Simulation summary

Calculations on an O atom (bonded to 2 Ga and 2 Zn; 2.62 Å from the defect) at an O vacancy holding one H (charge +1; as H on metal; the missing O was bonded to 2 Ga and 1 Zn; nearest metals Ga at 1.9 Å, Zn at 1.9 Å, Ga at 2.4 Å, Ga at 2.4 Å and Ga at 3.4 Å) in amorphous In-Ga-Zn oxide (In:Ga:Zn = 2:1:1) with HSE06 on r2SCAN geometries (remark: such values missed their lab check; a learned potential made the glass; the sign means little, as η is near 1) yield a quadrupole coupling C_Q of ¹⁷O of 2.63 MHz. Calculations on an O atom (bonded to 3 Ga and 1 Zn; to 2 Ga and 1 Zn without the defect; 2.48 Å from the defect) at interstitial H (charge -1; as H on metal; nearest metals Ga at 1.7 Å, In at 2.0 Å, In at 2.7 Å, Ga at 3.1 Å and Ga at 3.1 Å) in amorphous InGaZnO4 generated with a cooling rate of 270 K/ps with LAK on r2SCAN geometries (remark: such values missed their lab check; a learned potential made the glass; usually not the lowest form at this charge; the sign means little, as η is near 1) yield a quadrupole coupling C_Q of ¹⁷O of 3.44 MHz. With LAK on r2SCAN geometries, we obtain for an O atom (bonded to 4 In; 2.84 Å from the defect) at interstitial H (charge +1; as a hydroxyl; nearest metals Zn at 2.6 Å, In at 2.7 Å, Zn at 2.8 Å, In at 2.9 Å and In at 3.2 Å) in amorphous oxide of In and Zn in the atomic ratio 5:1 (remark: such values missed their lab check; a learned potential made the glass) a quadrupole coupling C_Q of ¹⁷O of -1.98 MHz. Calculations on an O atom (bonded to 1 In and 3 Zn; 2.78 Å from the defect) at an O vacancy (charge +2; the missing O was bonded to 1 In and 3 Zn; nearest metals Zn at 2.1 Å, In at 2.2 Å, Zn at 2.3 Å, Zn at 2.4 Å and In at 3.4 Å) in amorphous In-Zn oxide (In:Zn = 1:3) with r2SCAN meta-GGA (remark: such values missed their lab check; a learned potential made the glass; includes a lasting rearrangement of the glass) yield a quadrupole coupling C_Q of ¹⁷O of -2.16 MHz and a field-gradient asymmetry η of 0.75. Calculations on an O atom (bonded to 2 Ga and 1 Zn at 1.82 to 2.01 Å) in a-InGaZnO (In:Ga:Zn = 1:1:2) (defect-free, melt-quenched sample 6) with LAK on r2SCAN geometries (remark: such values missed their lab check; a learned potential made the glass) yield a quadrupole coupling C_Q of ¹⁷O of 4.68 MHz. Calculations on an O atom (bonded to 3 In; to 2 In and 1 Zn without the defect; 1.68 Å from the defect) at an O vacancy (charge +2; the missing O was bonded to 4 In; nearest metals In at 2.1 Å, In at 2.3 Å, In at 2.3 Å, In at 2.6 Å and Zn at 3.0 Å) in amorphous oxide of In and Zn in the atomic ratio 1:1 with HSE06 on r2SCAN geometries (remark: such values missed their lab check; a learned potential made the glass) yield a quadrupole coupling C_Q of ¹⁷O of -4.49 MHz. Calculations on an O atom (bonded to 4 In at 2.08 to 2.40 Å) in amorphous In2O3 (defect-free, quenched sample 4) with r2SCAN meta-GGA (remark: such values missed their lab check; a learned potential made the glass) yield a quadrupole coupling C_Q of ¹⁷O of -1.30 MHz and a field-gradient asymmetry η of 0.73.